DFT results

| crystal | space group | system | theory | result |
|---|---|---|---|---|
| BaPdTe | F-43m, No. 216 | - | PBE | volume 30.7 Å^3/atom |
| RbXeF3 | P63/mmc | - | r2SCAN | enthalpy of formation -1.40 eV atom⁻¹ |
| B2Mo2Ta | Pmmn, No. 59 | ISPIN = 1 | PBE | enthalpy of formation -0.52 eV atom⁻¹ |
| Cs2AgMnF6 | P42/mnm | - | r2SCAN | enthalpy of formation -2.67 eV atom⁻¹ |